DFT results

MnCo [Pmma] by LDA (VWN) -> density of states within about 0.2 eV of the Fermi level 0.989 states/eV per atom, mean Fermi velocity 2.794 10⁵ m/s
Sc2RuCo [P4/mmm] by r2SCAN -> density of states within about 0.2 eV of the Fermi level 0.474 states/eV per atom
YGeS [I4/mmm], (100) surface, 7.5 Å film by r2SCAN -> density of states within about 0.2 eV of the Fermi level 0.430 states/eV per atom
PdAgSn2, thin film exposing the (11-20) face, about 10 Å thick, with Bi for the outermost Sn by HSE06 -> density of states within about 0.2 eV of the Fermi level 0.324 states/eV per atom
TaW6, thin film exposing the (10-10) face, about 10 Å thick ({541} on the underlying cubic axes), with Mo for the outermost W by r2SCAN -> density of states within about 0.2 eV of the Fermi level 0.619 states/eV per atom
La2ScTe2S2 [I4/mmm], (100) surface, 11.9 Å film by r2SCAN (remark: doubtful) -> density of states within about 0.2 eV of the Fermi level 0.474 states/eV per atom
V4AuSiC2 [P-6m2], (11-20) surface, 5.8 Å film by r2SCAN -> density of states within about 0.2 eV of the Fermi level 0.818 states/eV per atom
Hf3RuZn2, (110) film, about 9 Å thick by HLE17 -> density of states within about 0.2 eV of the Fermi level 0.733 states/eV per atom
RhCoPt2 [R-3m] by PBEsol -> density of states within about 0.2 eV of the Fermi level 1.406 states/eV per atom, mean Fermi velocity 3.402 10⁵ m/s, spin polarisation near the Fermi level -7.74 %, shear modulus (Hill average) 120.5 GPa, Young's modulus (Hill average) 314.6 GPa, elastic constant C11 461.9 GPa
MgIrAgIn [F-43m], (110) surface, 6.8 Å film by HSE06 (remark: doubtful) -> density of states within about 0.2 eV of the Fermi level 0.394 states/eV per atom
Sc2Ni6B [Fm-3m], (111) surface, 17.3 Å film by r2SCAN -> density of states within about 0.2 eV of the Fermi level 0.476 states/eV per atom
SrCa2Ga2 [I4/mmm] by PBEsol -> density of states within about 0.2 eV of the Fermi level 0.844 states/eV per atom, shear modulus (Hill average) 16.45 GPa, Young's modulus (Hill average) 41.86 GPa, elastic constant C11 42.47 GPa, elastic constant C12 20.24 GPa, elastic constant C13 23.64 GPa
SrAu5Zn [I-4m2] by r2SCAN-L -> density of states within about 0.2 eV of the Fermi level 0.362 states/eV per atom
PdAuSnSb, thin film exposing the (11-20) face, about 8 Å thick, with In for the outermost Sn by r2SCAN -> density of states within about 0.2 eV of the Fermi level 0.454 states/eV per atom
SrAu2Cu [R-3m], (10-10) surface, 6.4 Å film by PBEsol (remark: doubtful) -> density of states within about 0.2 eV of the Fermi level 0.398 states/eV per atom
HfTa3WC5 [I4mm], (110) surface, 8.9 Å film by r2SCAN+SOC -> density of states within about 0.2 eV of the Fermi level 0.318 states/eV per atom
Sr2MgZn, thin film exposing the (110) face, about 8 Å thick by v2-sregTM (remark: doubtful) -> density of states within about 0.2 eV of the Fermi level 1.134 states/eV per atom
LaNiGe3 [I4mm], (100) surface, 4.4 Å film by LDA -> density of states within about 0.2 eV of the Fermi level 0.536 states/eV per atom
Cr2SbTe6 [P-31m], (11-20) surface, 7.0 Å film by HSE06 (remark: not the ground state) -> density of states within about 0.2 eV of the Fermi level 0.463 states/eV per atom, spin polarisation near the Fermi level 17.80 %, largest spin moment on one atom 3.243 μB
Nb8Au [I4/mmm], (110) surface, 13.7 Å film by HISS -> density of states within about 0.2 eV of the Fermi level 0.778 states/eV per atom
ScZrIn [I4mm], (100) surface, 4.9 Å film by r2SCAN -> density of states within about 0.2 eV of the Fermi level 1.317 states/eV per atom
VSn [P6/mmm], (10-11) surface, 7.6 Å film by LDA (remark: doubtful: the average over energy may be far from the value at the Fermi level itself, and can even change the other way) -> density of states within about 0.2 eV of the Fermi level 0.988 states/eV per atom
Ta2W3Mo2 [R-3m] by r2SCAN+SOC -> density of states within about 0.2 eV of the Fermi level 0.374 states/eV per atom
Ta2Ge [I4/mcm] by HISS -> density of states within about 0.2 eV of the Fermi level 0.436 states/eV per atom
Au7CuAl2 [I4/mmm] by PBEsol -> density of states within about 0.2 eV of the Fermi level 0.301 states/eV per atom
DyRuAsO [P4/nmm], (100) surface, 4.0 Å film by SOGGA -> density of states within about 0.2 eV of the Fermi level 1.898 states/eV per atom, spin polarisation near the Fermi level -80.78 %, largest spin moment on one atom 4.738 μB
W2MoCrN4 [P-6m2] by MS-B86bl -> density of states within about 0.2 eV of the Fermi level 0.504 states/eV per atom
D019 Ni3In, (0001) surface, 8.3 Å film by optB88-vdW -> density of states within about 0.2 eV of the Fermi level 1.187 states/eV per atom, spin polarisation near the Fermi level -58.95 %, largest spin moment on one atom 0.302 μB
ZrNi5B2 [Immm] by LDA -> density of states within about 0.2 eV of the Fermi level 0.434 states/eV per atom
Au3Ag4 [Immm] by r2SCAN -> density of states within about 0.2 eV of the Fermi level 0.250 states/eV per atom
ScMoO2 [R-3m] by HISS -> density of states within about 0.2 eV of the Fermi level 0.409 states/eV per atom, mean Fermi velocity 5.494 10⁵ m/s
Hf2RuGe2 [P4/mbm] by MS-PBEl -> density of states within about 0.2 eV of the Fermi level 0.302 states/eV per atom